Simulation summary

Q: What does a learned potential give for HfN2Zn (P3m1) (pair: Hf Zn)?
A: The cost of the cheapest exchange of two atoms by a learned potential, in cells that it relaxed and DFT didn't is 1.50 eV and the height of the lowest other order in the smallest cells, or in any if it lies clearly below the crystal, by a learned potential, in cells that it relaxed and DFT didn't is 134 meV per atom.